DFT results

LAK on r2SCAN geometries run on amorphous InGaZnO4 (cooled at 270 K/ps), O atom (bonded to 2 In and 2 Zn; 3.20 Å from the defect) at an O vacancy (charge +2; the missing O was bonded to 1 In and 2 Ga; nearest metals Ga at 2.1 Å, In at 2.2 Å, Ga at 2.4 Å, Zn at 3.0 Å and Ga at 3.0 Å) (remark: such values missed their lab check; a learned potential made the glass; includes a lasting rearrangement of the glass) finished: ¹⁷O NMR quadrupolar coupling parameter C_Q = 1.48 MHz